First-principles data

With scalar-relativistic CCSD(T), we obtain for a neutral Ti atom interacting with a neutral Mo atom in vacuum (classical trajectories on the repulsive branch of the lowest potential curve found, at the stated c.m. energy) (remark: not checked against measurements) a momentum-transfer cross section (at 100 eV) of 3.63 Å², a momentum-transfer cross section (at 300 eV) of 2.37 Å², a momentum-transfer cross section (at 1000 eV) of 1.33 Å² and a momentum-transfer cross section (at 3000 eV) of 0.666 Å².
With scalar-relativistic CCSD(T), we obtain for a neutral He atom interacting with a neutral Ga atom in vacuum (classical trajectories on the repulsive branch of the lowest potential curve found, at the stated c.m. energy) (remark: not checked against measurements) a momentum-transfer cross section (at 100 eV) of 1.31 Å², a momentum-transfer cross section (at 300 eV) of 0.610 Å², a momentum-transfer cross section (at 1000 eV) of 0.234 Å² and a momentum-transfer cross section (at 3000 eV) of 0.0851 Å².
With scalar-relativistic r²SCAN, we obtain for a neutral As atom interacting with a neutral Re atom in vacuum (classical trajectories on the repulsive branch of the lowest potential curve found, at the stated c.m. energy) (remark: not checked against measurements) a momentum-transfer cross section (at 100 eV) of 4.71 Å², a momentum-transfer cross section (at 300 eV) of 3.02 Å², a momentum-transfer cross section (at 1000 eV) of 1.71 Å² and a momentum-transfer cross section (at 3000 eV) of 0.960 Å².
Calculations on a neutral P atom interacting with a neutral Ca atom in vacuum (classical trajectories on the repulsive branch of the lowest potential curve found, at the stated c.m. energy) with scalar-relativistic r²SCAN (remark: not checked against measurements) yield a momentum-transfer cross section (at 100 eV) of 3.35 Å², a momentum-transfer cross section (at 300 eV) of 1.92 Å², a momentum-transfer cross section (at 1000 eV) of 0.829 Å² and a momentum-transfer cross section (at 3000 eV) of 0.361 Å².
Calculations on a neutral Be atom interacting with a neutral Ge atom in vacuum (classical trajectories on the repulsive branch of the lowest potential curve found, at the stated c.m. energy) with scalar-relativistic Hartree-Fock (remark: not checked against measurements) yield a momentum-transfer cross section (at 100 eV) of 1.96 Å², a momentum-transfer cross section (at 300 eV) of 1.01 Å², a momentum-transfer cross section (at 1000 eV) of 0.425 Å² and a momentum-transfer cross section (at 3000 eV) of 0.164 Å².
Calculations on a neutral Y atom interacting with a neutral Ta atom in vacuum (classical trajectories on the repulsive branch of the lowest potential curve found, at the stated c.m. energy) with scalar-relativistic r²SCAN (remark: not checked against measurements) yield a momentum-transfer cross section (at 100 eV) of 4.93 Å², a momentum-transfer cross section (at 300 eV) of 3.22 Å², a momentum-transfer cross section (at 1000 eV) of 1.85 Å² and a momentum-transfer cross section (at 3000 eV) of 1.03 Å².
With scalar-relativistic LDA, we obtain for a neutral Cs atom interacting with a neutral Tl atom in vacuum (classical trajectories on the repulsive branch of the lowest potential curve found, at the stated c.m. energy) (remark: not checked against measurements) a momentum-transfer cross section (at 100 eV) of 6.26 Å², a momentum-transfer cross section (at 300 eV) of 4.04 Å², a momentum-transfer cross section (at 1000 eV) of 2.35 Å² and a momentum-transfer cross section (at 3000 eV) of 1.31 Å².
Calculations on a neutral Co atom interacting with a neutral Ru atom in vacuum (classical trajectories on the repulsive branch of the lowest potential curve found, at the stated c.m. energy) with scalar-relativistic r²SCAN (remark: not checked against measurements) yield a momentum-transfer cross section (at 100 eV) of 3.65 Å², a momentum-transfer cross section (at 300 eV) of 2.38 Å², a momentum-transfer cross section (at 1000 eV) of 1.37 Å² and a momentum-transfer cross section (at 3000 eV) of 0.741 Å².
Calculations on a neutral Pt atom interacting with a neutral Au atom in vacuum (classical trajectories on the repulsive branch of the lowest potential curve found, at the stated c.m. energy) with scalar-relativistic r²SCAN (remark: not checked against measurements) yield a momentum-transfer cross section (at 100 eV) of 5.76 Å², a momentum-transfer cross section (at 300 eV) of 3.86 Å², a momentum-transfer cross section (at 1000 eV) of 2.31 Å² and a momentum-transfer cross section (at 3000 eV) of 1.35 Å².
Calculations on a neutral Y atom interacting with a neutral Tc atom in vacuum (classical trajectories on the repulsive branch of the lowest potential curve found, at the stated c.m. energy) with scalar-relativistic LDA (remark: not checked against measurements) yield a momentum-transfer cross section (at 100 eV) of 4.42 Å², a momentum-transfer cross section (at 300 eV) of 2.97 Å², a momentum-transfer cross section (at 1000 eV) of 1.70 Å² and a momentum-transfer cross section (at 3000 eV) of 0.887 Å².
With scalar-relativistic r²SCAN, we obtain for a neutral Ar atom interacting with a neutral Ni atom in vacuum (classical trajectories on the repulsive branch of the lowest potential curve found, at the stated c.m. energy) (remark: not checked against measurements) a momentum-transfer cross section (at 100 eV) of 3.00 Å², a momentum-transfer cross section (at 300 eV) of 1.80 Å², a momentum-transfer cross section (at 1000 eV) of 0.969 Å² and a momentum-transfer cross section (at 3000 eV) of 0.465 Å².
With scalar-relativistic PBE0, we obtain for a neutral S atom interacting with a neutral K atom in vacuum (classical trajectories on the repulsive branch of the lowest potential curve found, at the stated c.m. energy) (remark: not checked against measurements) a momentum-transfer cross section (at 100 eV) of 3.40 Å², a momentum-transfer cross section (at 300 eV) of 1.96 Å², a momentum-transfer cross section (at 1000 eV) of 0.849 Å² and a momentum-transfer cross section (at 3000 eV) of 0.367 Å².